HfZr<sub>2</sub>Ti<sub>2</sub>N<sub>5</sub> (hafnium zirconium titanium nitride) (I4mm) by N12 -> density of states within about 0.2 eV of the Fermi energy 0.407 states/eV per atom
CdCa<sub>2</sub>AsSb (Cmc2<sub>1</sub>) by PET-OMAD-S (machine-learned potential) -> formation energy -0.89 eV per atom
V5MoSi2 (P-4m2) by hybrid DFT (HSE06) -> density of states within about 0.4 eV of the Fermi energy 0.805 states/eV per atom
NbGe (niobium germanide) (P2<sub>1</sub>3), (001) face, thickness t = 12.7 Å by OFR2 -> electron work function 4.07 eV
Zr-Zn-Pb compound Zr<sub>5</sub>ZnPb<sub>3</sub> (P6<sub>3</sub>/mcm) by BEEF-vdW -> formation energy -0.27 eV per atom
Cu<sub>4</sub>As (copper arsenide) (I4/m), (110) face, thickness t = 8.2 Å by DFT (r2SCAN) -> nearest-neighbor distance averaged over all atoms 2.489 angstrom, extent of the slab's atomic coordinates along the surface normal 6.846 angstrom, min. internuclear distance 2.451 angstrom
Rb<sub>2</sub>PdAgF<sub>6</sub> (rubidium palladium silver fluoride) (I4/mmm), substitutional Ca on the Rb site, 1 of 6 replaced by DFT (PBEsol) -> density of states within about 0.4 eV of the Fermi energy 0.315 states/eV per atom
Ti4NO (I41md), (110) surface, 12.3 Å film by hybrid DFT (HSE06) -> density of states within about 0.2 eV of the Fermi energy 0.622 states/eV per atom
Ca2HfPt4Ga3 (P-4m2), neutral Hf interstitial, 30-atom cell, from the pure elements by DFT (PBEsol) -> ΔE<sub>f</sub> 2.35 eV
TiSn3NbS10 (P3m1), neutral S vacancy (site 8 of 10), 45-atom cell, from the pure elements by HSE06+D3(BJ) (remark: doubtful: it includes the strain energy of another functional's geometry) -> ΔE<sub>f</sub> 2.74 eV
Pd-Au-Ag compound Pd<sub>5</sub>Au<sub>4</sub>Ag<sub>2</sub> (P-1), (010) face, thickness t = 9.6 Å by HSEsol -> calculated E<sub>gap</sub> 0.00 eV
purple gold, thin (311)-oriented layer, ca. 13 Å thick, outermost aluminum exchanged for indium by DFT (PBEsol) -> electron work function 4.50 eV
Al<sub>4</sub>NP<sub>3</sub> (Amm2), substitutional Zn on the Al site (next to 4 P), 1 of 24 replaced by hybrid DFT (HSE06) -> energy of substitution 2.09 eV
GaSn2Sb (I-42d), (110) surface, 9.0 Å film by DFT (r2SCAN) (remark: doubtful) -> density of states within about 0.2 eV of the Fermi energy 0.138 states/eV per atom
Ti-Pt-Au compound TiPtAu, thin (001)-oriented layer, ≈8-Å-thick layer with the outermost Au substituted by Zn, indices in the ordered crystal's lattice basis by DFT (r2SCAN) -> density of states within about 0.2 eV of the Fermi energy 0.581 states/eV per atom
GeSi<sub>5</sub>C<sub>5</sub>Sn (P2), substitutional P on the Si site (next to 4 C), 1 of 10 replaced by hybrid DFT (HSE06) -> calculated maximum gap around the Fermi energy 0.350 eV, calculated HOMO-LUMO gap 0.000 eV